Computed values

trigonal TaWMo (space group P3m1) by DFT (r2SCAN) → real permittivity ε′ at 633 nm -2.1, imaginary part of the dielectric function at 633 nm 25
hexagonal HfPdCuAl (space group P-6m2) by DFT (r2SCAN) → interband ε2 at 0.5 eV 43, interband ε2 at 0.75 eV 44, interband ε2 at 1 eV 29, interband ε2 at 1.25 eV 18, interband ε2 at 1.5 eV 14, interband ε2 at 2 eV 14
Sc4AsSe3 (space group I4/mmm) by DFT (r2SCAN) → bare Drude plasma energy 4.62 eV, lowest principal unscreened plasma frequency 2.79 eV, lowest volume plasmon energy Ep 18.30 eV, solar absorptance αs (opaque) 49 %, visible light transmittance of a 10 nm film 76 %, hyperbolic bandwidth 0.00 eV
V4Rh5 (space group I4/mmm) by DFT (r2SCAN) → 3d orbital population per V atom (occupied states) 3.8, barycentre of the filled part of the V 3d band referenced to the Fermi energy -2.11 eV, 4d orbital population per Rh atom (occupied states) 8.2, barycentre of the filled part of the Rh 4d band referenced to the Fermi energy -3.33 eV
tetragonal MnFe2 (space group I41/amd) by DFT (r2SCAN) → density of states at the Fermi level 0.35 per eV per atom
Zr4InSnN2 (space group P-6m2) by DFT (r2SCAN) → density of states at the Fermi level 0.43 per eV per atom
monoclinic RbCaCuH4 (space group P21/m) by DFT (r2SCAN) → 4p orbital population per Rb atom (occupied states) 6.0, occupied Rb 4p band center relative to the valence band maximum -11.16 eV, 3d orbital population per Cu atom (occupied states) 9.8, occupied Cu 3d band center relative to the valence band maximum -1.77 eV, 1s orbital population per H atom (occupied states) 1.5, occupied H 1s band center relative to the valence band maximum -2.85 eV
monoclinic MnPd4In (space group C2/m) by DFT (r2SCAN) → elastic constant C11 203 GPa, elastic constant C12 148 GPa, elastic constant C13 103 GPa, elastic constant C22 185 GPa, elastic constant C23 134 GPa, elastic constant C33 201 GPa
tetragonal InCrSbO6 (space group P42nm) by r2SCAN+U → μ0M 0.23 T
Sc2Co4GaGe3 (space group P-4m2) by DFT (r2SCAN) → bulk modulus K 138 GPa
trigonal CaYIrO6 (space group P-31c) by DFT (r2SCAN) → density of states at the Fermi level 0.38 per eV per atom
hexagonal BaAgAs (space group P-6m2) by r2SCAN+rVV10 → VB1–VB2 splitting 0.00 eV
triclinic CaHAt2 (space group P-1) by r2SCAN+rVV10 → calcium electric field gradient (Vzz) 0.157 ×10²¹ V/m², EFG asymmetry parameter η at the Ca site 0.19, modulus of the calcium nuclear quadrupole coupling e²Qq/h 0.155 MHz, highest ν_NQR(Ca) 0.033 MHz, hydrogen electric field gradient (Vzz) 3.23 ×10²¹ V/m², EFG asymmetry parameter η at the H site 0.01
tetragonal CsIn3 (space group I-4m2) by DFT (r2SCAN) → density of states effective mass for electrons 0.36 m₀, NC (300 K) 5.4e+18 per cm³, energy separation between the two lowest conduction bands 0.41 eV, hole mass 0.21 m₀, density of states effective mass of holes 1.3 m₀, effective density of states in the valence band at 300 K 3.9e+19 per cm³
orthorhombic IrGaAl (space group Pnma) by DFT (r2SCAN) → density of states at the Fermi level with spin-orbit coupling 0.17 per eV per atom
tetragonal In2Se3 (space group I41/amd) by r2SCAN+rVV10 → mh* (ab plane) 0.83 m₀, c-axis hole effective mass 28 m₀
monoclinic Sc6SnSb2Se3 (space group C2/m) by DFT (r2SCAN) → Sc–Se nearest-neighbor distance 2.80 angstrom, Sc–Sn nearest-neighbor distance 2.86 angstrom, Sc–Sb nearest-neighbor distance 2.88 angstrom
C4H10I3NZr (space group P-1) by r2SCAN+rVV10 → bulk modulus K 8 GPa
orthorhombic Sc2NpPuO8 (space group Cmmm) by DFT (r2SCAN) → magnetic moment per atom 0.42 μ_B/atom
FeCo3Ge (space group Cmcm) by DFT (r2SCAN) → 3d orbital population per Fe atom (occupied states) 6.6, barycentre of the filled part of the Fe 3d band referenced to the Fermi energy -3.50 eV, 3d orbital population per Co atom (occupied states) 7.9, barycentre of the filled part of the Co 3d band referenced to the Fermi energy -2.69 eV, 4s orbital population per Ge atom (occupied states) 1.4, barycentre of the filled part of the Ge 4s band referenced to the Fermi energy -10.32 eV
tetragonal RhHf2N2 (space group I4/mmm) by DFT (r2SCAN) → shear modulus μ 151 GPa, Young's modulus E 382 GPa, Poisson's ratio ν 0.26, calculated density 13.2 g/cm3, B 269 GPa, universal elastic anisotropy (AU) 0.36
tetragonal VMoIr2 (space group P4/mmm) by DFT (r2SCAN) → intensity reflection coefficient at 450 nm 63 %, intensity reflection coefficient at 550 nm 63 %, intensity reflection coefficient at 633 nm 60 %, intensity reflection coefficient at 650 nm 60 %
monoclinic CsCeFeS3 (space group P21/m) by r2SCAN+rVV10 → mean atomic volume 29.4 Å³/atom
Cs2P2S6 (space group Immm) by GW (G₀W₀@r2SCAN) → theoretical smallest direct band-gap energy Eg,dir 3.96 eV, quasiparticle weight at the valence band maximum 0.77, quasiparticle residue at the bottom of the conduction band 0.80, theoretical energy gap including spin-orbit interaction 3.96 eV, theoretical spin-orbit-corrected direct band-gap energy 3.96 eV